DFT results

At the SOGGA level, tetragonal Pt8Sn (No. 139) shows a DOS near E_F (about ±0.2 eV) of 0.964 states/eV per atom. At the DFT-HSE06 level, PtCoO2 delafossite (under biaxial strain of +1.5% in the (10-10) plane) shows a volume per atom of 10.3 Å³/atom. At the MS2 level, tetragonal BaGa3Al (No. 107) shows a volume per atom of 22.5 Å³/atom. According to MACE-MPA-0 (machine-learned potential), tetragonal HfW2N (No. 129) has a volume per atom of 13.9 Å³/atom. At the r²SCAN+D3(BJ) level, monoclinic Sb4O2S2TeSe (No. 8) shows a lowest optical-branch frequency at the BZ center (negative for an imaginary mode) of 22.17 1/cm. According to LDA (VWN), Sc2HfGaC (P4/mmm) has a DOS near E_F (about ±0.2 eV) of 0.384 states/eV per atom. According to HSE06+D3(BJ), rhombohedral Bi3SbSe6 (No. 160) has a calculated bandgap energy of 0.42 eV. According to DFT-PBEsol, SrZrSeO6 (P312) has a hole effective mass (harmonic mean over directions) of 4.786 m₀, a polycrystalline shear modulus in the Voigt-Reuss-Hill approximation of 43.50 GPa, an E_Hill of 113.8 GPa, a c11 of 219.2 GPa and a c12 of 118.1 GPa.